Simulation summary

rearranged F-containing amorphous Al2O3 after replacement of 1.8 O/nm² with 2 F each, reaction O(surface) + F2(g) → 2 F(surface) + 1/2 O2(g), surface area of 1.11 nm² per cell
functional: HSE06//r2SCAN+rVV10
remark: not checked against measurements; a rebuilt layer, which a real surface needn't reach; one patch of a glass that a learned potential made
average reaction energy from zero to this coverage: -4.62 eV

the reaction CH3CHCH* → CH2CHCH* + H* on Si-terminated tetragonal WSi2(112)
functional: rev-vdW-DF2
remark: this method missed its lab check
energy barrier for the surface reaction from the adsorbed initial state: 0.68 eV

an adatom of F on free-standing monolayer GaS
functional: HSE
preferred charge state when the Fermi level lies at the middle of the band gap: 0.00 e
largest stable q (signed): 1 e
minimum stable charge state: -1 e

anatase-type TiO2 containing 1 interstitial H and 1 Ti-site Bi for every 8 formula units, lowest in energy of the arrangements tried, cell shape and volume relaxed, space group P1, parent anatase cell axes with a ≤ b
functional: GGA-PBEsol
remark: the same calculation in PBEsol on the r2SCAN+rVV10 structure missed its lab check
high-frequency dielectric constant along a: 6.28
ε_∞ along b: 6.70
ε^∞_cc: 6.24

rutile GeO2 (P42/mnm), Si on Ge's site, charge 0, atom: O with 1 Si at 1.85 Å and 2 Ge at 1.90 Å, 1.8 Å from the defect
functional: PBEsol ΔSCF on r2SCAN geometries
remark: such values missed their lab check
O 1s core-level shift (CLS) referenced to the ideal bulk crystal: 0.00 eV

α-gallium(III) oxide (R-3c), B_{i}, atoms exchanged with reservoirs of the pure elements
functional: HSE
remark: a lower state may be missing; not checked against measurements
energy of defect formation with the Fermi level at the gap centre: -2.40 eV
favoured charge state with the Fermi energy at the middle of the band gap: 3 e
defect formation energy of the +3 charge state for E_F at the valence band edge: -9.36 eV
defect formation energy of the +1 charge state for E_F at the valence band edge: -0.60 eV

H-decorated O vacancy near the interface of amorphous Al2O3 on amorphous InGa3Zn2O8, 2.6 Å into the a-InGa3Zn2O8 from interface 1
functional: HSE
remark: one site in one model; the passivant doesn't stay bonded at the defect; this method missed its lab check
isotropic Ga-69 hyperfine coupling constant of the atom with the largest spin density, charge state +2: 2397.2 MHz

As-doped 4H-SiC (P6₃mc, 1.0×10²¹ cm⁻³, 2.08% of Si sites substituted), ordered neutral k-site dopants, 4 C neighbors, undoped-host lattice (r2SCAN), site sym. 3m, w/o SOC
functional: HSE06 on r2SCAN geometries
remark: not checked against measurements; another form is close in energy, and other methods may prefer it
conduction band edge shift ΔE_c on doping (lowest split level): -0.147 eV
spectral weight of the lowest level of the split conduction band edge: 18 %
energy shift on doping of the second-lowest component of the split conduction band minimum: -0.062 eV
spectral weight of the second-lowest level formed by splitting of the conduction band edge E_c: 78 %

pristine iridium (111) substrate, C atom (bonded to 2 H, C and S) of intact adsorbed EtSH, adsorbed at an areal density of 0.98/nm²
functional: r2SCAN on r2SCAN+rVV10 geometries
Bader charge on C in the ground state: -0.10 e
q_Bader(C) with the core hole (hole charge included): -1.07 e
ΔN_Bader of the adsorbate (core-hole state minus ground state, overestimates charge transfer): 0.56

a free-standing (001) film of 6 cation layers cut from polar orthorhombic (Pca21) HfO2, polar axis c, with 1 × (3 O replaced by 2 N) on each face per 26 Å² cell, faces named by its polarization as cut
functional: r2SCAN+rVV10
remark: not checked against measurements; the film left that phase as it relaxed, and what it became depends on the search
effective CN in cation plane 1, counted from the surface toward which the polarization points: 4.9
effective CN in cation plane 2, counted from the surface toward which the polarization points: 5.9
effective CN in cation plane 3, counted from the surface toward which the polarization points: 6.8
effective CN in cation plane 4, counted from the surface toward which the polarization points: 6.8
effective CN in cation plane 5, counted from the surface toward which the polarization points: 6.2
effective CN in cation plane 6, counted from the surface toward which the polarization points: 4.8

gaseous Si(OtBu)3, name: tris(tert-butoxo)silicon
functional: PBE0-D3(BJ)//ωB97X-D3(BJ)
remark: not checked against measurements
vertical IE: 6.89 eV
adiabatic ionization energy (AIE): 5.42 eV
E(neutral) − E(anion) with both at the neutral equilibrium geometry: 0.14 eV
AEA: 1.15 eV
anion vertical electron detachment energy (VEDE): 1.98 eV

amorphous SiO2 slab bearing 4.1 surface Si-CH3 groups per nm², reaction Mo(CO)6 → Mo(CO)5* + CO, A = 1.45 nm² per cell
functional: rev-vdW-DF2//r2SCAN+rVV10
remark: r2SCAN+rVV10 missed its lab check on barriers; may include the release of crowding strain; one patch of a glass that a learned potential made; the slab may have a lower form
ΔE‡ (from the adsorbed state): 1.36 eV
transition-state energy relative to the separated reactants: 0.90 eV

reaction NClBr(g) → NCl(g) + Br(g)
functional: CCSD(T)//ωB97X-D3(BJ)
remark: not checked against measurements
D_0: 1.40 eV

(0001) face of wurtzite-structure ZnO after hydroxylation, carrying 5.6 OH bridges per nm², surface O atom (bonded to H and Zn, and to Ga of the adsorbate; 0.5 Å above the adsorbate-free surface's top heavy atom) beside the adsorbed product of the step O-GaEt2* + H2O → O-GaEt(OH)* + C2H6 (earlier: GaEt3 binds at O-H and loses Et as C2H6), adsorbed at an areal density of 0.92/nm²
functional: HSE06 ΔSCF on r2SCAN+rVV10 geometries
remark: its lab check passed, but had no case like this; the slab has an unscreened polarization field; the slab's own field lowers the top's lines by roughly 0.2 eV against the substrate's; the product may have lower forms
O 1s BE (vs. E_vac of the adsorbate-free surface, one-point calibration to experiment): 534.79 eV
O 1s BE shift from the substrate signal: 1.67 eV

bare Pt(111), one impact of a neutral 6.8 eV Xe atom, incident at 30° from the normal, on a line that passes 1.73 Å from Pt at the top and 1.21 Å from Pt at the top, slab at 0 K
functional: r2SCAN molecular dynamics
remark: not checked against measurements; one trajectory, not a mean
number of substrate bonds left broken: 0.00

Si (silicon), Ag_{Si}, most stable configuration of each charge state
functional: HSE
remark: the spin is unsure
relaxation volume for q = -1, E_F at the VBM: 3.5 Å3
relaxation volume for q = -1, E_F at the CBM: 6.4 Å3
lower bound over defect orientations of the formation energy change per unit tensile biaxial strain in the (001) plane, charge -1, Fermi level at VBM: -181 meV/%
max. slope of formation energy vs. (001) biaxial tensile strain across orientational variants of the defect, q = -1, E_F = VBM: 50 meV/%
strain derivative of the defect formation energy for uniaxial stress along [110] (tensile strain positive), charge state -1, E_F at the VBM, minimum over defect orientations: -85 meV/%
max. dE_f/dε over orientations (uniaxial stress ∥ [110], tensile ε > 0, q = -1, E_F = E_VBM): 23 meV/%

Mo-site-doped 2H-MoSe2 (P63/mmc) with an atomic ratio Ta/(Mo + Ta) of 3.12% (5.0×10²⁰ cm⁻³), layered bulk, neutral dopants in a periodic supercell, undoped r2SCAN+rVV10 lattice parameters, without SOC
functional: r2SCAN on r2SCAN+rVV10 geometries
remark: not checked against measurements; the sampled k-points may miss some valleys
height of the valence-band maximum (VBM) above the Fermi energy: 0.209 eV
distance of the Fermi level below the bottom of the conduction band: 1.182 eV

thermal ALD of Ru on Ru(0001) from Ru(tmm)(CO)3, then N2H4, doses: 10 Pa for 2 s then 100 Pa for 10 s, with 5 s purges, tmm: trimethylenemethane
functional: a mean-field microkinetic model on optB88-vdW//rev-vdW-DF2 (worse than guessing on published processes)
remark: this model missed its lab check; the model has no sink for the precursor's carbon, so any that stays limits growth; self-limited growth
net areal density of Ru atoms added per cycle at 300 °C: 4.2 atoms/nm²

ionizing electron–GeCl(OH)3 collision producing GeCl(OH)2 + OH⁺ + 2e in the gas phase
functional: CCSD(T)//ωB97X-D3(BJ)
remark: not checked against measurements
thermochemical threshold at 0 K: 17.41 eV

first transition state in the aqueous cleavage of the Si-Si bond of SiH-Si across the dimer of a nine-atom cage cut from Si(100) and capped with H (a cluster model of silicon) by F⁻, 3 further explicit waters, etchant at 1 mol/L, associative path; at this point: Si-F forms
functional: B3LYP-D4/C-PCM
Si-Si bond distance (bond to the leaving group): 2.449 Å
magnitude of the imaginary wavenumber: 111 cm-1
r(Si–F, forming): 2.264 Å
angle of the bond being formed to the leaving-group bond: 175 deg

Ta_2 cluster on an h-BN monolayer, lowest-energy isomer identified, without surface reaction
functional: GGA-PBEsol
remark: the same calculation in r2SCAN+rVV10 missed its lab check
cluster binding energy per atom vs. separated adatoms on the surface (positive = bound): 2.59 eV
binding energy of one atom to the rest of the adsorbed cluster, relative to an isolated adatom (positive if bound): 5.17 eV
energy per atom above the bulk-metal reference: 5.39 eV
average energy per atom needed to remove all atoms of the cluster from the surface to vacuum as free atoms: 3.54 eV

ionizing electron–MgF(NH2) collision producing MgF + NH2⁺ + 2e in the gas phase
functional: ωB97M-V//ωB97X-D3(BJ)
remark: not checked against measurements
thermochemical threshold at 0 K: 14.70 eV

NiSi (nickel monosilicide) (Pnma), freestanding 1.17 nm (010) film, 7 atomic planes, ordered array of 3.5 O adatoms per nm² on the upper surface
functional: r²SCAN
electronic density of states D(E_F) per atom of the conducting material: 0.334 states/(eV atom)

tetragonal (P42/nmc) HfO2 with Sr on 3.12% of the cation sites and compensating vacancies on 1.56% of the O sites, clamped to the polar phase's (111) plane at +3% biaxial strain, in its own lowest orientation, one quasi-random Hf31SrO63 cell
functional: r2SCAN+rVV10
remark: not checked against measurements; the tetragonal cell is distorted, and is tetragonal only on average
ε_∞ (mean): 4.65